First-principles data

[DFT (PBEsol)] rhombohedral ordered In0.5Al0.5 (R-3m), under 2 GPa: unit-cell parameter a = 3.123 angstrom, cell parameter along the c axis = 14.46 angstrom, crystal density = 5.782 g/cm3, average distance from each atom to its closest neighbor = 3.010 angstrom, minimum first-shell coordination distance d_min of Al = 3.010 angstrom, first-shell Al bond distance (max.) = 3.123 angstrom